| formula | space group | case | method | remark | result |
|---|---|---|---|---|---|
| Si | Fd-3m | Si vacancy at the 90° Shockley partial, Burgers vector 1/6⟨112⟩, line along ⟨110⟩, glide plane (111), core structure: glide set, with the single-period reconstruction, one defect per 15.4 Å of line | r2SCAN meta-GGA | this method missed its lab check | binding energy to the dislocation (positive if they attract, Fermi level 0.08 eV above the valence band) 2.59 eV; binding energy to the dislocation (positive if they attract, Fermi level 0.59 eV above the valence band) 2.56 eV |
| SiC | P63mc | S on C's site at the Si core of the basal 30° Shockley partial, 4H polytype, Burgers vector 1/3⟨1-100⟩, line along ⟨11-20⟩, glide plane (0001), core structure: glide set, with its core atoms paired along the line, one defect per 12.3 Å of line | r2SCAN meta-GGA | this method missed its lab check in Si | binding energy to the dislocation (positive if they attract, Fermi level 0.44 eV above the valence band) 0.83 eV; binding energy to the dislocation (positive if they attract, Fermi level 2.44 eV above the valence band) 1.03 eV |